DFT results

| compound | symmetry | theory | average nearest-neighbor distance for calcium atoms [Å] | average nearest-neighbor distance for strontium atoms [Å] |
|---|---|---|---|---|
| LiSr2Ca2GaAs4 | Cm | GGA-PBE | 2.908 | 3.007 |